scalar-relativistic CCSD(T) gives an isolated pair of neutral K and Mo atoms (lowest electronic state found, classical scattering by the repulsive part of the potential, by centre-of-mass energy) (remark: not checked against measurements; less sure, as one determinant describes the pair poorly) an elastic momentum-transfer cross section Qm at 100 eV of 4.11 Å², an elastic momentum-transfer cross section Qm at 300 eV of 2.47 Å², an elastic momentum-transfer cross section Qm at 1000 eV of 1.29 Å² and an elastic momentum-transfer cross section Qm at 3000 eV of 0.623 Å².

scalar-relativistic LDA predicts that an isolated pair of neutral Si and Ag atoms (lowest electronic state found, classical scattering by the repulsive part of the potential, by centre-of-mass energy) (remark: not checked against measurements) has an elastic momentum-transfer cross section Qm at 100 eV of 3.63 Å², an elastic momentum-transfer cross section Qm at 300 eV of 2.28 Å², an elastic momentum-transfer cross section Qm at 1000 eV of 1.16 Å² and an elastic momentum-transfer cross section Qm at 3000 eV of 0.558 Å².

scalar-relativistic LDA predicts that the isolated neutral Ti–Ni diatomic system (lowest-lying state found, classical elastic scattering, repulsive part of the interaction, vs. relative kinetic energy) (remark: not checked against measurements) has an elastic momentum-transfer cross section Qm at 100 eV of 2.94 Å², an elastic momentum-transfer cross section Qm at 300 eV of 1.83 Å², an elastic momentum-transfer cross section Qm at 1000 eV of 1.00 Å² and an elastic momentum-transfer cross section Qm at 3000 eV of 0.518 Å².

scalar-relativistic Hartree-Fock gives an isolated pair of neutral Rb and Sr atoms (lowest electronic state found, classical scattering by the repulsive part of the potential, by centre-of-mass energy) (remark: not checked against measurements) an elastic momentum-transfer cross section Qm at 100 eV of 5.52 Å², an elastic momentum-transfer cross section Qm at 300 eV of 3.17 Å², an elastic momentum-transfer cross section Qm at 1000 eV of 1.58 Å² and an elastic momentum-transfer cross section Qm at 3000 eV of 0.824 Å².

scalar-relativistic ωB97M-V gives the isolated neutral C–Sn diatomic system (lowest-lying state found, classical elastic scattering, repulsive part of the interaction, vs. relative kinetic energy) (remark: not checked against measurements) an elastic momentum-transfer cross section Qm at 100 eV of 2.72 Å², an elastic momentum-transfer cross section Qm at 300 eV of 1.56 Å², an elastic momentum-transfer cross section Qm at 1000 eV of 0.759 Å² and an elastic momentum-transfer cross section Qm at 3000 eV of 0.330 Å².

scalar-relativistic LDA predicts that the isolated neutral N–Zn diatomic system (lowest-lying state found, classical elastic scattering, repulsive part of the interaction, vs. relative kinetic energy) (remark: not checked against measurements) has an elastic momentum-transfer cross section Qm at 100 eV of 2.11 Å², an elastic momentum-transfer cross section Qm at 300 eV of 1.18 Å², an elastic momentum-transfer cross section Qm at 1000 eV of 0.578 Å² and an elastic momentum-transfer cross section Qm at 3000 eV of 0.250 Å².

scalar-relativistic ωB97M-V gives the isolated neutral Br–Sr diatomic system (lowest-lying state found, classical elastic scattering, repulsive part of the interaction, vs. relative kinetic energy) (remark: not checked against measurements) an elastic momentum-transfer cross section Qm at 100 eV of 5.03 Å², an elastic momentum-transfer cross section Qm at 300 eV of 2.96 Å², an elastic momentum-transfer cross section Qm at 1000 eV of 1.52 Å² and an elastic momentum-transfer cross section Qm at 3000 eV of 0.799 Å².

scalar-relativistic CCSD(T) predicts that the isolated neutral Co–Zn diatomic system (lowest-lying state found, classical elastic scattering, repulsive part of the interaction, vs. relative kinetic energy) (remark: not checked against measurements; less sure, as one determinant describes the pair poorly) has an elastic momentum-transfer cross section Qm at 100 eV of 3.48 Å² and an elastic momentum-transfer cross section Qm at 300 eV of 2.15 Å².

scalar-relativistic PBE0 gives an isolated pair of neutral Ca and Zn atoms (lowest electronic state found, classical scattering by the repulsive part of the potential, by centre-of-mass energy) (remark: not checked against measurements) an elastic momentum-transfer cross section Qm at 100 eV of 3.48 Å², an elastic momentum-transfer cross section Qm at 300 eV of 2.00 Å², an elastic momentum-transfer cross section Qm at 1000 eV of 1.03 Å² and an elastic momentum-transfer cross section Qm at 3000 eV of 0.519 Å².

scalar-relativistic MP2 predicts that the isolated neutral C–W diatomic system (lowest-lying state found, classical elastic scattering, repulsive part of the interaction, vs. relative kinetic energy) (remark: not checked against measurements) has an elastic momentum-transfer cross section Qm at 100 eV of 2.56 Å², an elastic momentum-transfer cross section Qm at 300 eV of 1.57 Å², an elastic momentum-transfer cross section Qm at 1000 eV of 0.786 Å² and an elastic momentum-transfer cross section Qm at 3000 eV of 0.369 Å².

scalar-relativistic CCSD(T) gives an isolated pair of neutral Rb and Y atoms (lowest electronic state found, classical scattering by the repulsive part of the potential, by centre-of-mass energy) (remark: not checked against measurements) an elastic momentum-transfer cross section Qm at 100 eV of 5.27 Å², an elastic momentum-transfer cross section Qm at 300 eV of 3.13 Å² and an elastic momentum-transfer cross section Qm at 1000 eV of 1.59 Å².

scalar-relativistic Hartree-Fock gives an isolated pair of neutral B and Ca atoms (lowest electronic state found, classical scattering by the repulsive part of the potential, by centre-of-mass energy) (remark: not checked against measurements) an elastic momentum-transfer cross section Qm at 100 eV of 2.05 Å², an elastic momentum-transfer cross section Qm at 300 eV of 1.06 Å², an elastic momentum-transfer cross section Qm at 1000 eV of 0.412 Å² and an elastic momentum-transfer cross section Qm at 3000 eV of 0.156 Å².